mBEEF gives KLaTi2O6 (space group P4/mmm) a ΔEf of -3.34 eV per atom.
PBEsol+SOC predicts that ordered In₀.₈Al₀.₂P (space group I-4m2) (remark: doubtful: it includes the strain energy of another functional's geometry) has a ΔEf of -0.27 eV per atom.
PET-OMAD-S (machine-learned potential) predicts that Cd₃HgSSeTe₂ (space group Cm) has a ΔEf of -0.38 eV per atom.
RPA@r²SCAN predicts that CuPd₂Sn (space group Fm-3m) has a ΔEf of -0.49 eV per atom.
MACE-MPA-0 (machine-learned potential) gives BaB2GeO6 (space group R-3) a ΔEf of -2.52 eV per atom.
r²SCAN+D3(BJ) predicts that BaZnO2 (space group P3121) has a ΔEf of -2.29 eV per atom.
PBEsol gives AuAg₄ (space group Immm) a ΔEf of -0.03 eV per atom.
MACE-MPA-0 (machine-learned potential) predicts that Mg₅Y (space group P4/mmm) has a ΔEf of -0.03 eV per atom.
r2SCAN predicts that Pb₂BiNbO₆ (space group P4/mmm) has a ΔEf of -1.62 eV per atom.
rev-vdW-DF2 predicts that Cs₃Rb₃Au₄I₂ (space group C2/m) has a ΔEf of -0.75 eV per atom.
r2SCAN gives Fe₅Ru (space group C2/m) a ΔEf of 0.01 eV per atom.
PET-OMat-S (machine-learned potential) gives In₄Ga₂P₃As₃ (space group P3m1) a ΔEf of -0.25 eV per atom.